{"formula": "GeSb2SeTe3", "sg": "R3m", "case": "sheet, 2 layers", "xc": "rVV10", "remark": "doubtful", "vacuum work function [eV]": 4.2}